First-principles data

When a C atom (bonded to 3 H and C; C-C 1.52 Å; one of 3 alike) of intact adsorbed W(NtBu)2(NMe2)2 on clean α-Al2O3(0001) surface (coverage 0.73 per nm²) is calculated with r2SCAN ΔSCF on r2SCAN+rVV10 geometries (remark: not checked against measurements), the core-level C 1s binding-energy shift (relative to C bonded to 3 H and C in gaseous W(NtBu)2(NMe2)2) is 0.30 eV, the initial-state part of the C 1s shift (relative to C bonded to 3 H and C in gaseous W(NtBu)2(NMe2)2) is 1.02 eV and the final-state (screening) part of the C 1s shift (relative to C bonded to 3 H and C in gaseous W(NtBu)2(NMe2)2) is -0.72 eV.
We ran r2SCAN ΔSCF on r2SCAN+rVV10 geometries on a C atom (in C3H10N, which has no bond to the surface; bonded to 3 H and N) of reacted HNEtMe (turned into C3H10N (with H from the slab, with no bond to the surface)) on (0001) face of low quartz (α-SiO2), terminated by geminal silanols at 9.7 per nm² (coverage 0.70 per nm²) (remark: not checked against measurements; other products may be lower) and found that its core-level C 1s binding-energy shift (relative to C bonded to 3 H and N in gaseous HNEtMe) is 1.06 eV, its initial-state part of the C 1s shift (relative to C bonded to 3 H and N in gaseous HNEtMe) is 1.82 eV and its final-state (screening) part of the C 1s shift (relative to C bonded to 3 H and N in gaseous HNEtMe) is -0.76 eV.
When a C atom (in C2H6Al; bonded to 3 H and Al; one of 2 alike) of reacted AlMe3 (split into C2H6AlF (with F from the slab, on F) and CH3 (on Si)) on Si(100)-(2×1), with one F on each dimer atom (coverage 0.85 per nm²) is calculated with r2SCAN ΔSCF on r2SCAN+rVV10 geometries (remark: not checked against measurements; other products may be lower), the ΔBE(C 1s) vs. C bonded to 3 H and Al in AlMe3(g) is -0.51 eV, the initial-state term of the carbon 1s core-level shift (CLS), taking carbon bonded to 3 H and Al in an isolated Al(CH₃)₃ molecule as zero is 0.90 eV and the final-state (screening) part of the C 1s shift (relative to C bonded to 3 H and Al in gaseous AlMe3) is -1.41 eV.
We ran RPBE ΔSCF on r2SCAN+rVV10 geometries on a C atom (bonded to 3 H and C; one of 4 alike) of intact adsorbed SiH3(NiPr2) on Ru(0001) slab with an ordered (2×2) overlayer of O adatoms in threefold hcp positions (¼ monolayer) (coverage 0.99 per nm²) (remark: not checked against measurements; at best metastable, as a reacted form is lower; the hole is probably overscreened in this small cell) and found that its binding-energy shift ΔE_B of the C 1s level from that of C bound to 3 H and one C in gaseous SiH3(NiPr2) after addition of the adsorbate-free surface's work function φ is -0.82 eV.
When a C atom (bonded to 3 H and Al) of intact adsorbed AlMe2(OiPr) on pristine Ir(111) (coverage 0.98 per nm²) is calculated with PBEsol ΔSCF on r2SCAN+rVV10 geometries (remark: not checked against measurements; partly dissociated, with a bond stretched by over 18%), the shift in carbon 1s binding energy from that of C bonded to 3 H and Al in vapor-phase dimethylaluminum isopropoxide (DMAI), once the pre-adsorption surface work function is added is -0.89 eV.
When a C atom (bonded to O and Mo; one of 5 alike) of intact adsorbed Mo(CO)6 on hydroxylated monoclinic HfO2(-111), with 2.3 terminal OH and 2.3 bridging OH per nm² (coverage 0.76 per nm²) is calculated with HSE06 ΔSCF on r2SCAN+rVV10 geometries (remark: not checked against measurements; a bond of the surface opens), the core-level C 1s binding-energy shift (relative to C bonded to O and Mo in gaseous hexacarbonylmolybdenum) is -1.73 eV.
We ran PBEsol ΔSCF on r2SCAN+rVV10 geometries on a C atom (bonded to 2 H, C and Al, and to Ru of the surface; C-C 1.53 Å, C-Al 2.01 Å, C-surface Ru 2.52 Å) of intact adsorbed AlEt3 on bare RuAl(110) surface (coverage 1.00 per nm²) (remark: not checked against measurements) and found that its core-level C 1s binding-energy shift (relative to C bonded to 2 H, C and Al in gaseous AlEt3, after adding the adsorbate-free surface's work function) is -1.13 eV.
When a C atom (bonded to H and 2 C; one of 3 alike) of intact adsorbed pyridine on pristine Cu(111) (coverage 1.14 per nm²) is calculated with RPBE ΔSCF on r2SCAN+rVV10 geometries (remark: not checked against measurements; a charge-transfer final state, so the main line may lie higher), the core-level C 1s binding-energy shift (relative to C bonded to H and 2 C in gaseous pyridine, 1.39 and 1.39 Å from its heavy neighbours, after adding the adsorbate-free surface's work function) is -1.05 eV.
We ran r2SCAN ΔSCF on boron replacing carbon paired with phosphorus replacing silicon (B_C–P_Si) in 4H-silicon carbide (P63mc, #186) (4H polytype, charge 0, on the C site with 4 Si at 1.89 Å and the Si site with 4 C at 1.88 to 1.89 Å, atom: C with 1 P at 1.84 Å and 3 Si at 1.91 to 1.92 Å, 1.8 Å from the defect) (remark: such values missed their lab check) and found that its ΔE_B(C 1s) relative to the same site in the perfect lattice is 0.60 eV, its C 1s XPS chemical shift vs. the mean of all carbon sites in the defect-free crystal is 0.57 eV, its initial-state term of ΔE_B(C 1s) (defective minus perfect crystal, same site) is 0.69 eV and its screening contribution to the C 1s binding-energy shift with respect to the corresponding site in the pristine crystal is -0.09 eV.
We ran r2SCAN ΔSCF on r2SCAN+rVV10 geometries on a C atom (in C6H16NSi; bonded to H, 2 C and N; one of 2 alike) of reacted SiH3(NiPr2) (split into C6H16NSi (on Ga and O) and H (on Zn)) on bare amorphous InGaZnO4 substrate (coverage 0.86 per nm²) (remark: not checked against measurements; one small patch, and a learned potential made the glass; other products may be lower) and found that its core-level C 1s binding-energy shift (relative to C bonded to H, N and 2 C in gaseous SiH3(NiPr2)) is 0.75 eV, its initial-state part of the C 1s shift (relative to C bonded to H, N and 2 C in gaseous SiH3(NiPr2)) is 1.91 eV and its final-state (screening) part of the C 1s shift (relative to C bonded to H, N and 2 C in gaseous SiH3(NiPr2)) is -1.16 eV.
We ran r2SCAN ΔSCF on r2SCAN+rVV10 geometries on a C atom (in C5H15N2Si; bonded to 3 H and Si) of reacted SiMe2(NMe2)2 (split into C5H15N2Si (on Mo) and CH3 (on Mo)) on pristine Mo(110) (coverage 0.89 per nm²) (remark: not checked against measurements; other products may be lower) and found that its C 1s CLS (reference: C bonded to 3 H and Si in gaseous BDMADMS, adsorbate-free surface WF added) is -0.94 eV, its initial-state part of the C 1s shift (relative to C bonded to 3 H and Si in gaseous SiMe2(NMe2)2, after adding the adsorbate-free surface's work function) is 1.36 eV and its final-state (screening) part of the C 1s shift (relative to C bonded to 3 H and Si in gaseous SiMe2(NMe2)2, after adding the adsorbate-free surface's work function) is -2.30 eV.
When a C atom (in C9H24HfN3; bonded to 3 H and C; one of 3 alike) of the adsorbed product of the step Si-H* + Hf(NEtMe)4 → Si-Hf(NEtMe)3* + HNEtMe on H:Si0.5Ge0.5(100)-(2×1) with both atoms of every dimer singly H-terminated (coverage 0.82 per nm²) is calculated with HSE06 ΔSCF on r2SCAN+rVV10 geometries (remark: not checked against measurements; one random arrangement of the alloy; the product may have lower forms), the C 1s BE shift referenced to C attached to 3 H and one C in TEMAHf vapor is -0.26 eV.
We ran r2SCAN ΔSCF on r2SCAN+rVV10 geometries on a C atom (bonded to 3 H, and to Si of the surface) of intact adsorbed CH3 on adsorbate-free (111) surface of CoSi2 with Si/Co/Si as its top three atomic layers (coverage 0.91 per nm²) (remark: not checked against measurements) and found that its C 1s binding energy shift relative to C bonded to 4 H in gas-phase CH4, with the work function of the adsorbate-free surface added is -2.38 eV, its initial-state (IS) shift of the C 1s core-electron binding energy from that of C attached to 4 H in gaseous CH4, corrected by adding the adsorbate-free surface's work function is 1.04 eV and its C 1s binding-energy shift due to final-state effects, relative to carbon bonded to 4 hydrogen atoms in gaseous CH4, after adding the work function of the surface without adsorbates is -3.42 eV.
We ran PBEsol ΔSCF on HSE06 geometries on a C atom (bonded to 3 Si at 1.80 Å; 0.0 Å from the defect's centre; 0.7 Å into the 4H-SiC from the interface at the C face (000-1) of 4H-SiC) at a C dangling bond (backed by three Si) (charge -1; 0.7 Å into the 4H-SiC from the interface at the C face (000-1) of 4H-SiC) in a stack of model 3 of the polar SiO2/4H-SiC interfaces (remark: atoms' shifts narrowly missed their lab check; one small model of the interface) and found that its C 1s XPS chemical shift from the mean binding energy in the defect-free 4H-SiC interior is -1.88 eV, its ΔE_init(C 1s) relative to the mean binding energy inside defect-free 4H-SiC is -1.82 eV and its core-hole screening component of the carbon 1s XPS shift from the mean peak position inside the 4H-SiC without the defect is -0.06 eV.